Calculated properties

crystal; symmetry; functional; result
Au6Pd6Y; Immm; r²SCAN; ρλ along the worst axis 17.1 ×10⁻¹⁶ Ω m²
NiRhIrPt; P4mm; r²SCAN; ρλ along the worst axis 13.6 ×10⁻¹⁶ Ω m²
Pt3NiLa2Ge4; P-4m2; r²SCAN; ρλ along the worst axis 46.2 ×10⁻¹⁶ Ω m²
CaLa2Cu3; P4/mmm; r²SCAN; ρλ along the worst axis 17.9 ×10⁻¹⁶ Ω m²
Al3CrV4; Pmmm; r²SCAN; ρλ along the worst axis 58.9 ×10⁻¹⁶ Ω m²
Pd5Hf3; P4/mmm; r²SCAN; ρλ along the worst axis 23.7 ×10⁻¹⁶ Ω m²
Ag4Sr3Ba2; P21/c; r²SCAN; ρλ along the worst axis 45.8 ×10⁻¹⁶ Ω m²
AlY2Ge2; Immm; r²SCAN; ρλ along the worst axis 23.9 ×10⁻¹⁶ Ω m²
Al8IrRh2; Cm; r²SCAN; ρλ along the worst axis 31.5 ×10⁻¹⁶ Ω m²
Rh5La2C3; P4/mbm; r²SCAN; ρλ along the worst axis 28.3 ×10⁻¹⁶ Ω m²
Ir9V2Ti; P4/mmm; r²SCAN; ρλ along the worst axis 18.4 ×10⁻¹⁶ Ω m²
SnAg3; Pmm2; r²SCAN; ρλ along the worst axis 12.0 ×10⁻¹⁶ Ω m²
Ta3NbMo8; Immm; r²SCAN; ρλ along the worst axis 10.5 ×10⁻¹⁶ Ω m²
Rh5FeTi2B2; P4/mbm; r²SCAN; "ρλ along the worst axis 57.3 ×10⁻¹⁶ Ω m²; current spin polarization -26 %"
In3Cu2La3; P-62m; r²SCAN; ρλ along the worst axis 36.8 ×10⁻¹⁶ Ω m²
W4NbSi10; I4/mmm; r²SCAN; ρλ along the worst axis 63.4 ×10⁻¹⁶ Ω m²
Hf2MgSc2; R-3m; r²SCAN; ρλ along the worst axis 205 ×10⁻¹⁶ Ω m²
AgZrSc2; Imm2; r²SCAN; ρλ along the worst axis 42.5 ×10⁻¹⁶ Ω m²
YTiSb; I4/mmm; r²SCAN; ρλ along the worst axis 48.7 ×10⁻¹⁶ Ω m²
RhIn6Sb2; P-62m; r2SCAN+rVV10; ρλ along the worst axis 19.1 ×10⁻¹⁶ Ω m²
CuRh9W2; P4/mmm; r²SCAN; ρλ along the worst axis 16.1 ×10⁻¹⁶ Ω m²
Zn3Cu2Mg4; C2/m; r²SCAN; ρλ along the worst axis 16.3 ×10⁻¹⁶ Ω m²
Ga6PdIrBa2; R-3m; r²SCAN; ρλ along the worst axis 28.6 ×10⁻¹⁶ Ω m²
YRuIn; P-62m; r²SCAN; ρλ along the worst axis 18.7 ×10⁻¹⁶ Ω m²
Hg3CsF9; P6/mmm; r²SCAN; ρλ along the worst axis 34.3 ×10⁻¹⁶ Ω m²
Pt5IrSe12; C2/m; r2SCAN+rVV10; ρλ along the worst axis 111 ×10⁻¹⁶ Ω m²
InRu2CoSc4; R-3m; r²SCAN; ρλ along the worst axis 35.3 ×10⁻¹⁶ Ω m²
Y4ZnSn3; Pmm2; r²SCAN; "ρλ along the worst axis 57.9 ×10⁻¹⁶ Ω m²; current spin polarization 15 %"
Fe6LaSi6; P6/mmm; r²SCAN; ρλ along the worst axis 39.9 ×10⁻¹⁶ Ω m²
Mo6TmSe8; R-3; r²SCAN; ρλ along the worst axis 105 ×10⁻¹⁶ Ω m²
Nb5ScC5; C2/m; r²SCAN; ρλ along the worst axis 22.8 ×10⁻¹⁶ Ω m²
CoGa2Al; Cmcm; r²SCAN; ρλ along the worst axis 21.9 ×10⁻¹⁶ Ω m²